Computed values

Formula & System & Method & Remark & Result \\
\hline
gaseous WF3Cl2⁺ & singlet, cation of: dichlorotrifluorotungsten & ωB97X-D3(BJ) & - & shortest W–F bond length (central atom to ligand) 1.799 Å; maximum W–F distance (central atom to ligand) 1.816 Å; central atom–ligand distance d(W–Cl) 2.166 Å; Cl-W-Cl bond angle 113 degrees; smallest ∠(Cl–W–F) 92 degrees; widest Cl–W–F angle 123 degrees \\
gaseous WF5(NHMe)⁻ & doublet, anion of: pentafluoro(methylamido)tungsten & ωB97X-D3(BJ) & - & shortest W–F bond length (central atom to ligand) 1.889 Å; maximum W–F distance (central atom to ligand) 1.967 Å; W–N interatomic distance 1.953 Å; minimum bond angle θ(F–W–F) 86 degrees; maximum F-W-F angle 177 degrees; smallest ∠(F–W–N) 87 degrees \\
gaseous WF5(OEt) & - & PBE0-D3(BJ) & - & shortest W-F bond in the coordination sphere of the central atom 1.843 Å; maximum W-F distance between the central atom and its ligands 1.857 Å; d(W-O), centre to ligand 1.807 Å; intrinsic atomic orbital partial charge on the central tungsten 2.38 e; Bader partial charge on the W centre 3.49 e \\
gaseous WF5(OiPr)⁻ & doublet, anion of: pentafluoro(isopropoxo)tungsten & ωB97X-D3(BJ) & - & shortest W–F bond length (central atom to ligand) 1.889 Å; maximum W–F distance (central atom to ligand) 1.942 Å; W–O interatomic distance 1.869 Å; minimum bond angle θ(F–W–F) 88 degrees; maximum F-W-F angle 179 degrees; smallest ∠(F–W–O) 86 degrees \\
gaseous WF5(OiPr)⁺ & doublet, cation of: pentafluoro(isopropoxo)tungsten & ωB97X-D3(BJ) & the ion is at best metastable & shortest W–F bond length (central atom to ligand) 1.795 Å; maximum W–F distance (central atom to ligand) 1.836 Å; W–O interatomic distance 2.034 Å; minimum bond angle θ(F–W–F) 89 degrees; maximum F-W-F angle 172 degrees; smallest ∠(F–W–O) 83 degrees \\
gaseous WF5(SMe)⁻ & doublet, anion of: pentafluoro(methanethiolato)tungsten & ωB97X-D3(BJ) & - & shortest W–F bond length (central atom to ligand) 1.902 Å; maximum W–F distance (central atom to ligand) 1.941 Å; W–S interatomic distance 2.360 Å; minimum bond angle θ(F–W–F) 88 degrees; maximum F-W-F angle 177 degrees; smallest ∠(F–W–S) 91 degrees \\
gaseous WF6(PMe3)⁻ & doublet, in loosely held pieces, anion of: hexafluoro(trimethylphosphine)tungsten & ωB97X-D3(BJ) & - & closest W-F distance 1.894 Å; W–P interatomic distance 5.151 Å \\
gaseous WF5(hmds) & hmds: bis(trimethylsilyl)amido & PBE0-D3(BJ) & - & shortest W-F bond in the coordination sphere of the central atom 1.854 Å; maximum W-F distance between the central atom and its ligands 1.883 Å; d(W-N), centre to ligand 1.900 Å; intrinsic atomic orbital partial charge on the central tungsten 2.32 e; Bader partial charge on the W centre 3.40 e \\